formula; system; theory; remark; defect level (0/-1) above the valence band edge of monolayer WS2 [eV]
an O dangling bond (backed by two Hf) near the interface of amorphous HfO2 on monolayer WS2; 1.4 Å into the amorphous HfO2 from interface 2; HISS; "one site in one model; the same calculation in HSE06 missed its lab check"; 0.07